| compound | space group | case | measured | theory | remark | result |
|---|---|---|---|---|---|---|
| orthorhombic Hg4CdSeTe4 | Imm2 | - | - | Stillinger-Weber (force field) | without LO-TO splitting | highest-frequency Γ mode without LO–TO splitting 201 cm⁻¹ |
| trigonal Mo2WSe2Te4 | P3m1 | - | - | DFT-LDA | - | V/N 23.1 Å3/atom |
| cubic Pb2FeBiO6 (lead iron bismuth oxide) | Fm-3m | - | - | DFT (PBEsol) | - | N(E) within ~0.2 eV of EF 0.230 states/eV per atom; spin polarisation near the Fermi level -83.41 %; maximum spin magnetic moment on a single atom 2.382 Bohr magnetons |
| rhombohedral TiIrO3 (titanium iridium oxide) | R-3m | - | - | DFT (PBEsol) | - | mass density 8.721 g cm⁻³; mean nearest-neighbor separation 2.043 Å; lattice parameter along the a axis 4.776 Å; mean Ir-site bond distance (CN = 6) 1.957 Å |
| tetragonal Rh2YGeP | I4mm | - | - | vdW-DF2 | doubtful: it includes the strain energy of another functional's geometry | ΔEf -0.69 eV atom⁻¹ |
| CoNi5 | P4/mmm | +1.5% biaxial strain in the (001) plane | - | DFT (PBEsol) | - | net magnetization 0.79 μB per atom |
| CuPt2AgAl4 | Pmmm | - | - | r2SCAN meta-GGA | - | V/N 14.5 Å3/atom |
| Ag2ZnGa2S5 | Cm | - | - | DFT (PBEsol) | - | theoretical minimum vertical band gap 0.403 eV |
| Zn2SiTe4 | I-42m | - | - | r2SCAN meta-GGA | without LO-TO splitting | highest-frequency Γ mode without LO–TO splitting 355 cm⁻¹ |
| tetragonal Y6In3O2 (yttrium indium oxide) | I4/mmm | biaxially strained by +0.8% in the (001) plane | - | DFT (PBEsol) | - | N(E) within ~0.4 eV of EF 0.535 states/eV per atom; energy relative to the unstrained structure 1.009 meV atom⁻¹; mean in-plane normal stress in the tension-positive convention 1.026 GPa |
| cubic PbCaGe2O6 | Fm-3m | - | - | MACE-MPA-0 (machine-learned potential) | - | G_Hill 99.52 GPa; Young's modulus E in the Hill approximation 250.4 GPa; c11 257.5 GPa; c12 130.3 GPa; c44 134.4 GPa; Poisson's ratio from the Hill-averaged bulk and shear moduli 0.258 |
| cubic KCaHgSb (potassium calcium mercury antimonide) | P-43m | - | - | r2SCAN meta-GGA | - | V/N 31.4 Å3/atom |
| monoclinic KSiN5O2 | P21/c | - | - | DFT (PBEsol) | - | elastic Debye temperature θD 294.2 K |
| 1T-PdSe2 | - | - | - | WC | - | N(E) within ~0.2 eV of EF 0.421 states/eV per atom; avg. Fermi velocity vF 5.752 10⁵ m/s |
| tetragonal Ba4Zr3TiO12 (barium zirconium titanium oxide) | P4/mmm | under 4 GPa | - | r2SCAN meta-GGA | - | V/N 14.1 Å3/atom |
| TaMo2W3Al2 | C2 | - | - | DFT (PBEsol) | - | N(E) within ~0.2 eV of EF 0.301 states/eV per atom |
| orthorhombic CdMgSn4Pb2Te8 | Fmmm | - | - | PET-MAD-S 1.6 (machine-learned potential) | without LO-TO splitting | highest-frequency Γ mode without LO–TO splitting 170 cm⁻¹ |
| TiMo3S2Se4Te2 | P3m1 | - | - | r²SCAN+D3(BJ) | - | V/N 21.0 Å3/atom |
| monoclinic Hg4SSe2Te | C2 | - | - | r2SCAN meta-GGA | doubtful | ΔEf -0.21 eV atom⁻¹ |
| tetragonal TiTl2FCl4 | P4/mmm | - | - | HSE06 hybrid DFT | - | lattice parameter along the a axis 7.584 Å; length of lattice vector c 3.966 Å; mass density 4.495 g cm⁻³; mean nearest-neighbor separation 2.546 Å |
| orthorhombic Mg6Pb2Se4Te3S | Fmm2 | - | - | WC | doubtful: it includes the strain energy of another functional's geometry | ΔEf -0.86 eV atom⁻¹ |
| tetragonal intermetallic CoIn3 | P42/mnm | uniaxial [110] strain of +2.25%, laterally clamped | - | PET-OMat-S (machine-learned potential) | - | energy relative to the unstrained structure 3.686 meV atom⁻¹; longitudinal stress in uniaxial tension (+) or compression (−) 2.411 GPa |
| cubic Xe | Im-3m | - | Xe (fcc, Fm-3m): band gap = 9.3 eV | HSE06+D3 | - | theoretical minimum vertical band gap 7.379 eV |
| Ti2Mn2Ni2GaAl | P-4m2 | - | - | DFT-LDA | - | G_Hill 97.50 GPa; Young's modulus E in the Hill approximation 252.7 GPa; c11 340.9 GPa; c12 128.0 GPa; c13 149.2 GPa; c33 320.5 GPa |